DFT results

Calculations on the recoil ejection of Hf(OH) from the surface of a-HfO₂ (6.7 OH/nm²) (Hf(OH) launched as a whole with 14.71 eV along the outward normal, its Hf having 6 bonds to surface O and lying 2.22 Å below the outermost atom, 1.19 nm² surface cell, T = 0 K, single trajectory) with r2SCAN molecular dynamics (remark: may be off, as the trajectory didn't conserve energy well; a learned potential made the glass) yield a polar angle of the Hf(OH)₅ flight direction upon escape from the surface of 13 degrees, an in-plane translational energy of Hf(OH)₅ on leaving the surface of 0.13 eV, an internal kinetic energy of Hf(OH)₅ at the moment of escape of 1.42 eV, a kinetic energy E_k of the slab as the Hf(OH)₅ comes free of the surface of 1.22 eV and a greatest atomic displacement in the substrate at the instant the recoiling Hf(OH)₅ escapes of 1.54 Å.
With r2SCAN molecular dynamics, we obtain for the recoil ejection of AlH from the surface of initially adsorbate-free Al(111) slab with H added at an areal density of 10.9 nm⁻² (single trajectory, E_recoil = 4.123 eV, AlH kicked collectively along the outward normal, 3 Al–Al + 3 Al–H bonds to the surface, Al depth 1.58 Å below the top atom, cell area 0.83 nm², 0 K) (remark: the fragment may still share charge with the slab where its flight was stopped) a polar angle of the AlH₄ flight direction upon escape from the surface of 2 degrees, an in-plane translational energy of AlH₄ on leaving the surface of 0.00 eV, an internal kinetic energy of AlH₄ at the moment of escape of 0.23 eV, a kinetic energy E_k of the slab as the AlH₄ comes free of the surface of 0.14 eV and a greatest atomic displacement in the substrate at the instant the recoiling AlH₄ escapes of 0.37 Å.
Calculations on the recoil ejection of GeF from the surface of fluorinated rutile GeO2(110), with 5.6 terminal F and 5.6 bridging F per nm² (outward-normal kick to the whole GeF group incl. shared ligands, 4 Ge-O, 1 Ge-F and 1 F-Ge bonds to the surface, Ge 1.96 Å below the highest atom, 1.07 nm² cell, 0 K, one trajectory, 18.0 eV recoil) with r2SCAN molecular dynamics yield a polar angle of the GeF₂ flight direction upon escape from the surface of 12 degrees, an in-plane translational energy of GeF₂ on leaving the surface of 0.11 eV, an internal kinetic energy of GeF₂ at the moment of escape of 0.85 eV, a kinetic energy E_k of the slab as the GeF₂ comes free of the surface of 2.70 eV and a greatest atomic displacement in the substrate at the instant the recoiling GeF₂ escapes of 0.41 Å.
Calculations on the recoil ejection of AlF from the surface of fluorinated α-Al2O3(0001), with 15.3 bridging F per nm², then modified (O replaced by 2 F: 2.9 per nm²) (AlF launched as a whole with 6.767 eV along the outward normal, its Al having 5 bonds to surface F and lying 1.35 Å below the outermost atom, 1.37 nm² surface cell, T = 0 K, single trajectory) with r2SCAN molecular dynamics (remark: may be off, as the trajectory didn't conserve energy well) yield a polar angle of the AlF₃ flight direction upon escape from the surface of 34 degrees, an in-plane translational energy of AlF₃ on leaving the surface of 0.19 eV, an internal kinetic energy of AlF₃ at the moment of escape of 0.89 eV, a kinetic energy E_k of the slab as the AlF₃ comes free of the surface of 1.31 eV and a greatest atomic displacement in the substrate at the instant the recoiling AlF₃ escapes of 2.44 Å.
With r2SCAN molecular dynamics, we obtain for the recoil ejection of ZnCl from the surface of wurtzite ZnO(10-10), initially bare, with O replaced by 2 Cl at 1.5 per nm² (outward-normal kick to the whole ZnCl group incl. shared ligands, 2 Zn-O, 1 Zn-Cl and 2 Cl-Zn bonds to the surface, Zn 2.85 Å below the highest atom, 1.34 nm² cell, 0 K, one trajectory, 6.541 eV recoil) a polar angle of the ZnCl₂ flight direction upon escape from the surface of 35 degrees, an in-plane translational energy of ZnCl₂ on leaving the surface of 0.18 eV, an internal kinetic energy of ZnCl₂ at the moment of escape of 0.39 eV, a kinetic energy E_k of the slab as the ZnCl₂ comes free of the surface of 1.34 eV and a greatest atomic displacement in the substrate at the instant the recoiling ZnCl₂ escapes of 0.72 Å.